| Compound | Space group | System | Theory | Result |
|---|---|---|---|---|
| tetragonal K3TaNb2O9 | P4/mmm | +3.38% shear strain between [001] and [110] | SevenNet-0 (machine-learned potential) | E_strain 0.873 meV atom⁻¹; shear stress σ_s 2.752 GPa |
| rhombohedral ordered NaCl0.5Br0.5 | R-3m | -1% biaxial strain in the (10-10) plane | PBE+D3(BJ) | E_strain 0.696 meV atom⁻¹; mean in-plane normal stress in the tension-positive convention -0.480 GPa |